Simulation summary

Al4CuRh (space group I422, No. 97)
functional: PET-OMAD-S (machine-learned potential)
incompressibility: 115 GPa

Zr2LaNaO6 (space group Imm2, No. 44), point defect Br_O (site 2 of 3), 1/18 substitution
functional: DFT-PBEsol
substitution energy E_sub: 4.70 eV

elemental ruthenium, (0001) surface slab, thickness ≈ 11 Å, Ir substituted for the outermost Ru
functional: optB88-vdW
work function: 5.69 eV

Sn14GeC (space group F-43m, No. 216)
functional: PET-OMAD-S (machine-learned potential)
incompressibility: 46 GPa

Th2Cu (space group I4/mcm), (101) surface, 8.9 Å film
functional: DFT (r2SCAN)
DOS within ~0.2 eV of EF: 1.225 states/eV per atom

W2Se3S (space group Cm)
functional: HSE06@PBE
computed bandgap energy: 1.43 eV

SnSiO4 (space group C2221), neutral Si vacancy, 24-atom cell
functional: DFT (r2SCAN)
net spin magnetization integrated over the cell: 4 Bohr magnetons

1T-chromium ditelluride, isolated sheet, thickness 1 layer
functional: PW91
DOS within ~0.2 eV of EF: 0.537 states/eV per atom
spin polarization near EF: 62.38 %
maximum local spin moment: 3.124 Bohr magnetons